First-principles data

At the r2SCAN on r2SCAN+rVV10 geometries level, a surface Zr atom (bonded to 6 O; 1.3 Å below the adsorbate-free surface's top heavy atom) beside the adsorbed product of the step OH* + aniline → NHPh* + H2O on hydroxylated monoclinic ZrO2(-111), with 4.5 bridging OH per nm² (coverage 0.75 per nm²) (remark: the product may have lower forms) shows a Bader charge on Zr in the ground state of 2.65 e and a Bader charge on core-ionised Zr, counting the hole's positive charge of 2.67 e.
At the DFT (r2SCAN) level, Al on Hf's site next to interstitial H in HfZrO4 (space group Pc) (polar orthorhombic phase, Hf and Zr in alternate (001) planes, charge -2, atom: Zr with 1 H at 1.97 Å and 7 O at 2.04 to 2.39 Å, 2.0 Å from the defect) shows a ground-state Bader charge of Zr of 2.58 e and a shift in the QTAIM atomic charge of Zr from its value in the defect-free crystal of -0.09 e.